Computed values

Task: estimate the PBE+D3 result for CaGa4O7 (C2/c) (+2% biaxial strain in the (001) plane, other dimensions held) (remark: doubtful).
Answer: hole effective mass (harmonic mean over directions) 1.736 mₑ

Q: What does PBE give for tetragonal KInTe2 (I4/mcm)?
A: The hole effective mass (harmonic mean over directions) is 0.652 mₑ.

Task: estimate the GLLB-SC result for TiO2 (P3121) (remark: doubtful).
Answer: hole effective mass (harmonic mean over directions) 2.452 mₑ
Experiment gives TiO2 (anatase, I41/amd) a hole mass of 0.8 m_e.

Q: What does PBEsol give for monoclinic cesium strontium chloride (Cm) (-1.5% uniaxial strain along [100]) (remark: doubtful)?
A: The hole effective mass (harmonic mean over directions) is 2.135 mₑ.